Calculated properties

γ-orthorhombic elemental boron, Be at a substitutional site by the study of a defect (r²SCAN, against HSE06's band edges) → mid-gap defect formation energy in the most favourable chemical-potential limit 1.91 eV